| Crystal | Case | Method | Remark | Result |
|---|---|---|---|---|
| wet-etch reaction in which aqueous HF2⁻ breaks the Si-Si bond of silicon modeled as a SiH(SiH3)2-SiH3 cluster | 4 further explicit waters, etchant at 1 mol/L, an alternative to the lowest path found, associative path | ωB97M-V/SMD//B3LYP-D4 | this method missed its lab check; rough, as a constrained structure stands in for a saddle | Gibbs free energy of activation ΔG‡ at 25 °C for the greatest climb from the reactants or any previously reached minimum 121.4 kJ mol⁻¹ |
| amorphous multicomponent oxide with In, Ga and Zn cations in a mole ratio of 10:1:1 | In atom (with a share of the trapped electrons; neighbours O at 2.09, 2.16, 2.33 and 2.50 Å; nearest metal In at 2.88 Å; 5.89 Å from the defect) at interstitial H (charge -1; as a hydroxyl; nearest metals In at 2.4 Å, In at 2.7 Å, In at 2.8 Å, Ga at 2.9 Å and In at 3.4 Å) | r2SCAN ΔSCF | not checked against measurements; a learned potential made the glass; the structure isn't a minimum in HSE06; it may ionize in a larger cell; metals trap two of the electrons, and in HSE06 such forms are almost never as stable as charge +1; includes a lasting rearrangement of the glass; without the cell's charged background, about 0.2 eV higher per unit of positive charge | In 3d core-level binding energy shift relative to the In average in the defect-free film -0.47 eV |